Simulation summary

Electrons in K4PdP2S8 in P-1 was studied in r2SCAN + spin-orbit coupling, where its thermoelectric power at 900 K and a carrier density of 1e+18 cm⁻³ equals -714 uV/K, its thermoelectric power at 900 K and a carrier density of 1e+19 cm⁻³ equals -516 uV/K, its thermoelectric power at 900 K and a carrier density of 1e+20 cm⁻³ equals -316 uV/K and its thermoelectric power at 900 K and a carrier density of 1e+21 cm⁻³ equals -107 uV/K.

P-type carriers in trigonal ZnCuYAs2 in P3m1, no. 156 was studied in r2SCAN + spin-orbit coupling (remark: The undoped crystal's own electrons and holes change the coefficient by 10 μV/K or more up to 10¹⁸ per cm³ at 300 K, up to 10¹⁹ at 600 K and up to 10²⁰ at 900 K, and the second set's often at heavier doping and lower temperature too. Those values hang on the gap, and on giving electrons and holes the same relaxation time. r2SCAN usually makes a gap too narrow. HSE06 gives these bands a gap of 0.37 eV), where its thermoelectric power at 900 K and a carrier density of 1e+18 cm⁻³ equals 9 uV/K, its thermoelectric power at 900 K and a carrier density of 1e+19 cm⁻³ equals 43 uV/K and its thermoelectric power at 900 K and a carrier density of 1e+20 cm⁻³ equals 158 uV/K.

Within r2SCAN + spin-orbit coupling, p-type carriers in cubic Ca3AsCl3 in Pm-3m, no. 221 is found to have a thermoelectric power at 900 K and a carrier density of 1e+18 cm⁻³ of 637 uV/K, a thermoelectric power at 900 K and a carrier density of 1e+19 cm⁻³ of 440 uV/K, a thermoelectric power at 900 K and a carrier density of 1e+20 cm⁻³ of 252 uV/K and a thermoelectric power at 900 K and a carrier density of 1e+21 cm⁻³ of 116 uV/K.

Conduction electrons in orthorhombic PdMg2O4 in Cmmm, no. 65 was studied in HSE06 + spin-orbit coupling, where its thermoelectric power at 900 K and a carrier density of 1e+18 cm⁻³ equals -753 uV/K, its thermoelectric power at 900 K and a carrier density of 1e+19 cm⁻³ equals -555 uV/K, its thermoelectric power at 900 K and a carrier density of 1e+20 cm⁻³ equals -359 uV/K and its thermoelectric power at 900 K and a carrier density of 1e+21 cm⁻³ equals -177 uV/K.